formula & symmetry & system & theory & formation energy [eV] \\
\hline
tin dioxide & P4$_2$/nmc, #137 & neutral missing oxygen atom, supercell of 24 atoms, under tin-rich conditions & GGA-PBE & 0.5 \\